Q: What does HSE06 on r2SCAN geometries give for an O atom (bonded to 3 Ga; 2.51 Å from the defect) at an O vacancy (charge +2; the missing O was bonded to 3 Ga; nearest metals Ga at 2.1 Å, Ga at 2.6 Å, Ga at 2.7 Å, Ga at 3.1 Å and Ga at 3.4 Å) in In-Ga-O in the amorphous phase (In:Ga at. ratio 1:5) (remark: such values missed their lab check; a learned potential made the glass; includes a lasting rearrangement of the glass)?
A: The ¹⁷O QCC (C_Q) is 7.04 MHz.

Q: What does HSE06 on r2SCAN geometries give for an O atom (bonded to 2 Ga and 1 Zn; 3.18 Å from the defect) at an O vacancy (charge 0; the missing O was bonded to 1 In, 2 Ga and 1 Zn; nearest metals Zn at 1.5 Å, Ga at 1.7 Å, Ga at 2.3 Å, In at 2.4 Å and Ga at 3.7 Å) in amorphous InGaZnO₄ with a low mass density of 5.53 g cm⁻³ (remark: such values missed their lab check; a learned potential made the glass)?
A: The ¹⁷O QCC (C_Q) is 5.51 MHz.

Task: estimate the LAK on r2SCAN geometries result for an O atom (bonded to 2 In and 1 Ga at 1.84 to 2.15 Å) in amorphous mixed oxide of indium, gallium and zinc in the atomic proportions 2:2:1 (defect-free, quenched sample 4) (remark: such values missed their lab check; a learned potential made the glass).
Answer: ¹⁷O QCC (C_Q) 4.48 MHz

Task: estimate the LAK on r2SCAN geometries result for an O atom (neighbours Zn at 2.00 Å (which has 4 O), In at 2.17 Å (5 O), In at 2.27 Å (5 O), In at 2.28 Å (5 O); 2.82 Å from the defect) at an O vacancy (charge +2; the missing O was bonded to 1 In, 1 Ga and 2 Zn; nearest metals Zn at 1.8 Å, In at 2.3 Å, Zn at 2.5 Å, Zn at 3.0 Å and Ga at 3.1 Å) in amorphous mixed oxide of indium, gallium and zinc in the atomic proportions 1:1:2 (remark: such values missed their lab check; a learned potential made the glass; includes a lasting rearrangement of the glass).
Answer: ¹⁷O QCC (C_Q) -2.62 MHz and electric-field-gradient (EFG) asymmetry η 0.83

Q: What does HSE06 on r2SCAN geometries give for an O atom (bonded to 1 In, 1 Ga and 2 Zn; 3.79 Å from the defect) at an O vacancy holding one H (charge -1; as H on metal; the missing O was bonded to 2 In, 1 Ga and 1 Zn; nearest metals Zn at 1.9 Å, Ga at 2.0 Å, In at 2.1 Å, In at 2.4 Å and Ga at 3.4 Å) in amorphous mixed oxide of indium, gallium and zinc in the atomic proportions 3:1:2 (remark: such values missed their lab check; a learned potential made the glass; it may ionize in a larger cell; metals trap two of the electrons, and in HSE06 such forms are almost never as stable as charge +1)?
A: The ¹⁷O QCC (C_Q) is 2.51 MHz.

Q: What does HSE06 on r2SCAN geometries give for an O atom (bonded to 2 In and 2 Ga at 1.88 to 2.44 Å) in In-Ga-O in the amorphous phase (In:Ga at. ratio 3:1) (defect-free, quenched sample 1) (remark: such values missed their lab check; a learned potential made the glass)?
A: The ¹⁷O QCC (C_Q) is -2.42 MHz.

Q: What does HSE06 on r2SCAN geometries give for an O atom (bonded to 2 In and 1 Zn at 1.87 to 2.08 Å) in amorphous mixed oxide of indium, gallium and zinc in the atomic proportions 4:2:3 (defect-free, quenched sample 2) (remark: such values missed their lab check; a learned potential made the glass)?
A: The ¹⁷O QCC (C_Q) is 5.01 MHz.

Q: What does LAK on r2SCAN geometries give for an O atom (bonded to 4 In at 2.13 to 2.50 Å) (the lower in coupling of 2 such) in amorphous form of In₂O₃ (defect-free, quenched sample 1) (remark: such values missed their lab check; a learned potential made the glass)?
A: The ¹⁷O QCC (C_Q) is 1.26 MHz.

Task: estimate the HSE06 on r2SCAN geometries result for an O atom (bonded to 2 In and 2 Zn; to 1 In and 2 Zn without the defect; 2.63 Å from the defect) at an O vacancy holding two H (charge 0; as two H on metals; the missing O was bonded to 4 In; nearest metals In at 2.1 Å, In at 2.2 Å, In at 2.7 Å, In at 3.0 Å and In at 3.5 Å) in In-Zn-O in the amorphous phase (In:Zn at. ratio 2:1) (remark: such values missed their lab check; a learned potential made the glass; the structure isn't a minimum in HSE06).
Answer: ¹⁷O QCC (C_Q) -3.76 MHz

Q: What does LAK on r2SCAN geometries give for an O atom (bonded to 1 Ga and 3 Zn; 3.18 Å from the defect) at an O vacancy (charge 0; the missing O was bonded to 1 Ga and 2 Zn; nearest metals Zn at 1.6 Å, Ga at 1.6 Å, Zn at 2.2 Å, Zn at 2.6 Å and Ga at 3.3 Å) in amorphous mixed oxide of indium, gallium and zinc in the atomic proportions 1:3:6 (remark: such values missed their lab check; a learned potential made the glass)?
A: The ¹⁷O QCC (C_Q) is -1.99 MHz.

Task: estimate the r2SCAN result for an O atom (bonded to 3 In; 3.68 Å from the defect) at an O vacancy (charge +2; the missing O was bonded to 2 In and 1 Ga; nearest metals Ga at 1.9 Å, In at 2.2 Å, In at 2.2 Å, In at 3.4 Å and In at 3.8 Å) in amorphous mixed oxide of indium, gallium and zinc in the atomic proportions 3:1:1 (remark: such values missed their lab check; a learned potential made the glass; includes a lasting rearrangement of the glass).
Answer: ¹⁷O QCC (C_Q) 4.11 MHz and electric-field-gradient (EFG) asymmetry η 0.36

Q: What does LAK on r2SCAN geometries give for an O atom (bonded to 1 Ga and 3 Zn at 1.85 to 2.02 Å) in Ga-Zn-O in the amorphous phase (Ga:Zn at. ratio 1:2) (defect-free, quenched sample 1) (remark: such values missed their lab check; a learned potential made the glass)?
A: The ¹⁷O QCC (C_Q) is 1.89 MHz.

Q: What does r2SCAN give for an O atom (bonded to 1 Ga and 3 Zn; 3.21 Å from the defect) at an O vacancy holding one H (charge +1; as H on metal; the missing O was bonded to 1 In, 1 Ga and 1 Zn; nearest metals Zn at 1.7 Å, Ga at 2.0 Å, In at 2.6 Å, Ga at 3.1 Å and Ga at 3.2 Å) in amorphous mixed oxide of indium, gallium and zinc in the atomic proportions 1:3:2 (remark: such values missed their lab check; a learned potential made the glass)?
A: The ¹⁷O QCC (C_Q) is -2.79 MHz and the electric-field-gradient (EFG) asymmetry η is 0.85.

Q: What does HSE06 on r2SCAN geometries give for an O atom (bonded to 2 In and 2 Ga at 1.93 to 2.33 Å) in amorphous mixed oxide of indium, gallium and zinc in the atomic proportions 1:2:1 (defect-free, quenched sample 3) (remark: such values missed their lab check; a learned potential made the glass; the sign means little, as η is near 1)?
A: The ¹⁷O QCC (C_Q) is 2.11 MHz.

Task: estimate the r2SCAN result for an O atom (bonded to 3 In at 2.05 to 2.11 Å) in amorphous mixed oxide of indium, gallium and zinc in the atomic proportions 4:1:1 (defect-free, quenched sample 1) (remark: such values missed their lab check; a learned potential made the glass).
Answer: ¹⁷O QCC (C_Q) 5.01 MHz and electric-field-gradient (EFG) asymmetry η 0.36

Task: estimate the r2SCAN result for an O atom (bonded to 2 Ga and 1 Zn; 3.18 Å from the defect) at an O vacancy (charge +2; the missing O was bonded to 1 Ga and 3 Zn; nearest metals Zn at 2.0 Å, Zn at 2.3 Å, Zn at 2.5 Å, Ga at 3.2 Å and Ga at 3.2 Å) in amorphous Ga-Zn oxide (Ga:Zn = 1:1) (remark: such values missed their lab check; a learned potential made the glass; includes a lasting rearrangement of the glass).
Answer: ¹⁷O QCC (C_Q) 5.55 MHz and electric-field-gradient (EFG) asymmetry η 0.18